Simulation summary

low-density amorphous structure of InGaZnO4 at 4.75 grams per cubic centimetre, O atom (neighbours Ga at 1.82 Å (which has 4 O), Zn at 1.94 Å (4 O), In at 2.04 Å (4 O)), defect-free, melt-quenched sample 2, broadened by 1 eV, energy scale aligned to the experimental peak of ZnO
functional: r2SCAN with a full core hole
remark: such values missed their lab check; a learned potential made the glass
onset of the O K-edge absorption (where the cross-section reaches 0.25 Mb): 531.66 eV
centroid of the O K-edge absorption (over 528 to 548 eV): 538.62 eV
peak energy of the O K-edge absorption (1st of 2 peaks): 537.5 eV
peak energy of the O K-edge absorption (2nd of 2 peaks): 542.2 eV